Simulation summary

Mo₃WS₄Se₂Te₂ [P3m1] (P3m1 ordering, 8% unlike pairs) was studied in LDA (remark: doubtful: it includes the strain energy of another functional's geometry), where its energy of formation equals -0.79 eV per atom.
C₃H₅F₅NNb [Pna2₁] was studied in HSE06+D3(BJ), where its energy of formation equals -1.32 eV per atom.
Within PET-MAD-S 1.6 (machine-learned potential), AgZrHf [I4mm] is found to have an energy of formation of -0.11 eV per atom.
Al₄N₃P [Amm2] was studied in GGA-PBEsol, where its energy of formation equals -0.98 eV per atom.
Within TM, Mn₄TaHf₃ [P4/mmm] (remark: doubtful: it includes the strain energy of another functional's geometry) is found to have an energy of formation of -0.19 eV per atom.
MgY2Ag [P4/mmm] was studied in OFR2, where its energy of formation equals -0.21 eV per atom.
Ag₈TaZr [C2/m] was studied in GGA-PBEsol, where its energy of formation equals 0.07 eV per atom.
YNbIr2Sb2 [Pmn21] was studied in r²SCAN+rVV10 (remark: doubtful: it includes the strain energy of another functional's geometry), where its energy of formation equals -0.89 eV per atom.
Within GGA-PBEsol, NiCu2Al4 [Cmmm] is found to have an energy of formation of -0.34 eV per atom.
Cu₆TiHf₃ [Amm2] was studied in PET-OMat-S (machine-learned potential), where its energy of formation equals -0.11 eV per atom.
Within WC, NiPdScMg [F4̄3m] is found to have an energy of formation of -0.58 eV per atom.
MoHf₂Ge₂ [P4/mbm] was studied in SG4, where its energy of formation equals -0.73 eV per atom.
PdTi₄Hf₂Sb [Pm] was studied in HSE06, where its energy of formation equals -0.34 eV per atom.
Within MACE-MPA-0 (machine-learned potential), SnCo₂Zr₂ [P4/mbm] is found to have an energy of formation of -0.43 eV per atom.
AlFeGe [I4mm] was studied in SCAN, where its energy of formation equals -0.18 eV per atom.
Within SCAN+rVV10, ZrCu₂Sr₂Se₅ [C2/m] (remark: doubtful: it includes the strain energy of another functional's geometry) is found to have an energy of formation of -1.44 eV per atom.